Calculated properties

Calculations on the (100) surface of HfSnO4 (Cmmm) with r2SCAN meta-GGA yield an anion-site hydrogen adsorption energy ΔE_ads of -0.74 eV.
With r2SCAN+U, we obtain for the (001) surface of LiSr6La2V3O16 (P-1) (on: anion) an anion-site hydrogen adsorption energy ΔE_ads of -1.19 eV.